Computed values

reaction Co(tmeda)Cl2(g) + 3 SiH3CH3(g) → CoSi2(s) + tmeda(g) + SiCl2(g) + 3/2 C2H2(g) + 15/2 H2(g), tmeda: tetramethylethylenediamine | RPBE//rev-vdW-DF2 (remark: this method missed its lab check, putting depositions too far uphill) | electronic energy of reaction: 4.99 eV | ΔG at 200 °C with each gas at 1 bar: 0.12 eV | ΔG at 300 °C with each gas at 1 bar: -0.69 eV | ΔG at 400 °C with each gas at 1 bar: -1.53 eV
the reaction TiCl4(g) + 2 Si3H8(g) → TiSi2(s) + 2 SiCl2(g) + 4 H2(g) + 2 SiH4(g) | RPBE//rev-vdW-DF2 (remark: this method missed its lab check, putting depositions too far uphill) | electronic energy of reaction: 2.53 eV | ΔG at 200 °C with each gas at 1 bar: -0.34 eV | ΔG at 300 °C with each gas at 1 bar: -0.87 eV | ΔG at 400 °C with each gas at 1 bar: -1.40 eV
net deposition reaction 5 Mo(C₆H₆)₂(gas) + Si₃H₈(gas) = Mo₅Si₃(solid) + 10 C₆H₆(gas) + 4 H₂(gas) | optB88-vdW//rev-vdW-DF2 (remark: this method missed its lab check, putting depositions too far uphill) | electronic energy of reaction: -11.07 eV | ΔG at 200 °C with each gas at 1 bar: -16.34 eV | ΔG at 300 °C with each gas at 1 bar: -17.41 eV | ΔG at 400 °C with each gas at 1 bar: -18.47 eV
reaction Cu(hfac)2(g) + [AlI3]2(g) + 21/2 H2(g) → CuAl(s) + Al(hfac)I2(g) + CH3CCH(g) + C2H4(g) + 2 H2O(g) + 6 HF(g) + 4 HI(g), hfac: hexafluoroacetylacetonate | RPBE//rev-vdW-DF2 (remark: this method missed its lab check, putting depositions too far uphill) | electronic energy of reaction: -2.71 eV | ΔG at 200 °C with each gas at 1 bar: -4.66 eV | ΔG at 300 °C with each gas at 1 bar: -5.26 eV | ΔG at 400 °C with each gas at 1 bar: -5.84 eV
the reaction MoCp2Cl2(g) + H2O2(g) → Mo(s) + 5/3 CpH(g) + 5/3 CO(g) + 1/6 O2(g) + 2 HCl(g) | r²SCAN+rVV10//rev-vdW-DF2 (remark: this method missed its lab check, putting depositions too far uphill) | electronic energy of reaction: 1.43 eV | ΔG at 200 °C with each gas at 1 bar: -1.62 eV | ΔG at 300 °C with each gas at 1 bar: -2.17 eV | ΔG at 400 °C with each gas at 1 bar: -2.71 eV
deposition of one formula unit of solid RuAl from one RuF₅(g) and 4 AlH(CH₃)₂(g), releasing 2 Al(CH₃)₂F(g), AlF₃(g) and 4 CH₄(g) | r²SCAN+rVV10//rev-vdW-DF2 (remark: this method missed its lab check, putting depositions too far uphill) | electronic energy of reaction: -17.05 eV | ΔG at 200 °C with each gas at 1 bar: -17.07 eV | ΔG at 300 °C with each gas at 1 bar: -17.16 eV | ΔG at 400 °C with each gas at 1 bar: -17.24 eV
reaction TiCpCl3(g) + 4/3 NH3(g) → TiN(s) + CpH(g) + 1/6 N2(g) + 3 HCl(g) | optB88-vdW//rev-vdW-DF2 (remark: this method missed its lab check, putting depositions too far uphill) | electronic energy of reaction: 2.24 eV | ΔG at 200 °C with each gas at 1 bar: 0.80 eV | ΔG at 300 °C with each gas at 1 bar: 0.57 eV | ΔG at 400 °C with each gas at 1 bar: 0.35 eV
the reaction Sc(Me-amd)Cp2(g) + SiH4(g) → ScSi(s) + 5/2 CpH(g) + 3/2 HCN(g) + 13/4 H2(g) + 1/4 N2(g), Me-amd: N,N'-dimethylacetamidinate | r²SCAN+rVV10//rev-vdW-DF2 (remark: this method missed its lab check, putting depositions too far uphill) | electronic energy of reaction: 6.53 eV | ΔG at 200 °C with each gas at 1 bar: 2.37 eV | ΔG at 300 °C with each gas at 1 bar: 1.62 eV | ΔG at 400 °C with each gas at 1 bar: 0.89 eV
reaction Ir(cod)Cp(g) + 67/2 N2O(g) → Ir(s) + 12 CO2(g) + CO(g) + 67/2 N2(g) + 17/2 H2O(g), cod: 1,5-cyclooctadiene | rev-vdW-DF2 (remark: this method missed its lab check, putting depositions too far uphill) | electronic energy of reaction: -78.30 eV | ΔG at 200 °C with each gas at 1 bar: -94.89 eV | ΔG at 300 °C with each gas at 1 bar: -98.02 eV | ΔG at 400 °C with each gas at 1 bar: -101.21 eV
the reaction Ni(iPr-dad)2(g) + 12 H2O2(g) → Ni(s) + 12 CO2(g) + 4 HCN(g) + 26 H2(g), iPr-dad: 1,4-diisopropyl-1,4-diazabutadiene | optB88-vdW//rev-vdW-DF2 (remark: this method missed its lab check, putting depositions too far uphill) | electronic energy of reaction: -21.30 eV | ΔG at 200 °C with each gas at 1 bar: -44.25 eV | ΔG at 300 °C with each gas at 1 bar: -47.90 eV | ΔG at 400 °C with each gas at 1 bar: -51.59 eV
reaction 2 MoOCl4(g) + 2/3 Si3H8(g) → MoSi2(s) + MoO2Cl2(g) + 3 Cl2(g) + 8/3 H2(g) | optB88-vdW//rev-vdW-DF2 (remark: this method missed its lab check, putting depositions too far uphill) | electronic energy of reaction: 4.98 eV | ΔG at 200 °C with each gas at 1 bar: 2.69 eV | ΔG at 300 °C with each gas at 1 bar: 2.26 eV | ΔG at 400 °C with each gas at 1 bar: 1.82 eV
reaction 5 Al(CH3CH(CH2)CH3)3(g) + Ni(tmeda)Cl2(g) → NiAl3(s) + 2 AlCl(g) + 11 CH3C(CH2)CH3(g) + 6 CH3CCH(g) + C2H2(g) + 2 HCN(g) + 35/2 H2(g), tmeda: tetramethylethylenediamine | rev-vdW-DF2 (remark: this method missed its lab check, putting depositions too far uphill) | electronic energy of reaction: 31.15 eV | ΔG at 200 °C with each gas at 1 bar: 2.64 eV | ΔG at 300 °C with each gas at 1 bar: -2.27 eV | ΔG at 400 °C with each gas at 1 bar: -7.19 eV
reaction 19 TaN(s) + Ta(N(CH3)2)5(g) → 4 Ta5N6(s) + 5/2 C(s) + 15/2 CH4(g) | optB88-vdW//rev-vdW-DF2 (remark: this method missed its lab check, putting depositions too far uphill) | electronic energy of reaction: -8.13 eV | ΔG at 200 °C with each gas at 1 bar: -13.25 eV | ΔG at 300 °C with each gas at 1 bar: -14.15 eV | ΔG at 400 °C with each gas at 1 bar: -15.03 eV
reaction Ru(CH2CHCH2)2(cod)(g) + 3 HCHO(g) → Ru(s) + 7 C2H2(g) + 3 CO(g) + 7 H2(g), cod: 1,5-cyclooctadiene | RPBE//rev-vdW-DF2 (remark: this method missed its lab check, putting depositions too far uphill) | electronic energy of reaction: 15.68 eV | ΔG at 200 °C with each gas at 1 bar: 4.24 eV | ΔG at 300 °C with each gas at 1 bar: 2.28 eV | ΔG at 400 °C with each gas at 1 bar: 0.29 eV
reaction Co(iPr-amd)2(g) + 2 SiHCl3(g) → CoSi(s) + 2 CH3CH(CH3)NC(CH3)NC(CH3)CH3(g) + SiCl4(g) + H2(g) + 2 HCl(g), iPr-amd: N,N'-diisopropylacetamidinate | rev-vdW-DF2 (remark: this method missed its lab check, putting depositions too far uphill) | electronic energy of reaction: 0.81 eV | ΔG at 200 °C with each gas at 1 bar: -1.70 eV | ΔG at 300 °C with each gas at 1 bar: -2.14 eV | ΔG at 400 °C with each gas at 1 bar: -2.59 eV
the reaction Cu(hfac)2(g) + 2 Al(CH3CH(CH2)CH3)3(g) → CuAl2(s) + 4/7 Hhfac(g) + 6/7 CF2CCHCCF(g) + 6 CH3C(CH2)CH3(g) + 20/7 CO(g) + 6 HF(g), Hhfac: hexafluoroacetylacetone (enol), hfac: hexafluoroacetylacetonate | RPBE//rev-vdW-DF2 (remark: this method missed its lab check, putting depositions too far uphill) | electronic energy of reaction: 4.23 eV | ΔG at 200 °C with each gas at 1 bar: -6.90 eV | ΔG at 300 °C with each gas at 1 bar: -9.03 eV | ΔG at 400 °C with each gas at 1 bar: -11.16 eV
reaction 7 Al(CH3CH(CH2)CH3)3(g) + Zr(N(CH3)2)4(g) → ZrAl3(s) + 4 Al(CH3CH(CH2)CH3)2(N(CH3)2)(g) + 13 CH3C(CH2)CH3(g) + 13/2 H2(g) | r²SCAN+rVV10//rev-vdW-DF2 (remark: this method missed its lab check, putting depositions too far uphill) | electronic energy of reaction: 8.35 eV | ΔG at 200 °C with each gas at 1 bar: -4.01 eV | ΔG at 300 °C with each gas at 1 bar: -6.22 eV | ΔG at 400 °C with each gas at 1 bar: -8.43 eV
reaction 3/2 [RhCl(CO)2]2(g) + 11/4 Si2H6(g) → Rh3Si4(s) + 3/2 SiCl2(g) + 6 CO(g) + 33/4 H2(g) | optB88-vdW//rev-vdW-DF2 (remark: this method missed its lab check, putting depositions too far uphill) | electronic energy of reaction: -0.70 eV
gas-to-solid reaction forming one HfSi₂(s) from HfF₄(g) and 8 SiH₂I₂(g), with 4 SiI₄(g), 2 SiF₂(g) and 8 H₂(g) as by-products | optB88-vdW//rev-vdW-DF2 (remark: this method missed its lab check, putting depositions too far uphill) | electronic energy of reaction: 2.49 eV | ΔG at 200 °C with each gas at 1 bar: 0.15 eV | ΔG at 300 °C with each gas at 1 bar: -0.27 eV | ΔG at 400 °C with each gas at 1 bar: -0.71 eV
reaction W(CO)6(g) + chd(g) → W(s) + C6H6(g) + 1/2 CHCCHCHCCH(g) + 3 CO2(g), chd: 1,3-cyclohexadiene | optB88-vdW//rev-vdW-DF2 (remark: this method missed its lab check, putting depositions too far uphill) | electronic energy of reaction: 0.18 eV | ΔG at 200 °C with each gas at 1 bar: -1.24 eV | ΔG at 300 °C with each gas at 1 bar: -1.52 eV | ΔG at 400 °C with each gas at 1 bar: -1.80 eV
reaction 2 MoOCl4(g) + 8/7 (CH3)2NNH2(g) → Mo2N(s) + 6/7 CO2(g) + 8/7 HCN(g) + 2/7 CO(g) + 1/14 N2(g) + 8 HCl(g) | rev-vdW-DF2 (remark: this method missed its lab check, putting depositions too far uphill) | electronic energy of reaction: 3.70 eV | ΔG at 200 °C with each gas at 1 bar: -1.96 eV | ΔG at 300 °C with each gas at 1 bar: -2.95 eV | ΔG at 400 °C with each gas at 1 bar: -3.94 eV
reaction Ti(CH3)2Cp2(g) + 16 H2(g) → Ti(s) + 12 CH4(g) | RPBE//rev-vdW-DF2 (remark: this method missed its lab check, putting depositions too far uphill) | electronic energy of reaction: -13.33 eV | ΔG at 200 °C with each gas at 1 bar: -8.73 eV | ΔG at 300 °C with each gas at 1 bar: -8.28 eV | ΔG at 400 °C with each gas at 1 bar: -7.76 eV
reaction CoH(PF3)4(g) + 1/2 H2O2(g) → Co(s) + 4 PF3(g) + H2O(g) | rev-vdW-DF2 (remark: this method missed its lab check, putting depositions too far uphill) | electronic energy of reaction: 0.37 eV | ΔG at 200 °C with each gas at 1 bar: -2.52 eV | ΔG at 300 °C with each gas at 1 bar: -3.08 eV | ΔG at 400 °C with each gas at 1 bar: -3.62 eV
reaction Ni(EtCp)2(g) + 1/2 Si2Cl6(g) + 1/2 H2(g) → NiSi(s) + 2 cyclo[C(CHCH3)CHCHCHCH](g) + 3 HCl(g) | r²SCAN+rVV10//rev-vdW-DF2 (remark: this method missed its lab check, putting depositions too far uphill) | electronic energy of reaction: 3.37 eV | ΔG at 200 °C with each gas at 1 bar: 0.96 eV | ΔG at 300 °C with each gas at 1 bar: 0.52 eV | ΔG at 400 °C with each gas at 1 bar: 0.08 eV